| Crystal | Space group | System | Theory | Remark | Surface formation energy [J/m2] | observed |
|---|---|---|---|---|---|---|
| Tl₂CdGeTe₄(100) slab | I-42m | slab thickness = 12.5 Å | r²SCAN | - | 0.18 | - |
| BaAg2TiSe4 | I222 | (001) surface, 4.2 Å film | LDA | doubtful: it includes the strain energy of another functional's geometry | 0.48 | - |
| MgO | Fm-3m | (110) surface, 13.5 Å film | SevenNet-l3i5+D3(BJ) (machine-learned potential) | - | 2.63 | MgO (Fm-3m): mean surface energy 1 J/m² (298 K) |
| full-Heusler Co₂CrSi(110) slab | - | slab thickness = 4.0 Å | PET-OMat-S (machine-learned potential) | - | 2.17 | - |
| TaNb | Cmme | (010) surface, 7.0 Å film | PBE | - | 2.25 | - |
| aluminium tantalate(110) slab | I4₁md | slab thickness = 4.6 Å | LAK | doubtful: it includes the strain energy of another functional's geometry | 1.24 | - |
| Si₃CGe₂(100) slab | Imm2 | slab thickness = 5.4 Å | PBE | doubtful: it includes the strain energy of another functional's geometry | 1.12 | - |
| CoNiSi₂(010) slab | Pmn2₁ | slab thickness = 10.3 Å | PBEsol | doubtful: it includes the strain energy of another functional's geometry | 2.94 | - |